DFT results

PET-MAD-S 1.6+D3(BJ) (machine-learned potential) gives FrLiZnTeSe [C2221] (remark: without LO-TO splitting) a highest zone-center phonon of 362 cm-1.
PBEsol gives monoclinic InAlO3 [P21/m, no. 11] a lowest optical phonon at the zone centre (negative if imaginary) of 82.47 cm⁻¹, a mean electronic relative permittivity of 3.554 and a long-wavelength refractive index (mean over directions) of 1.885.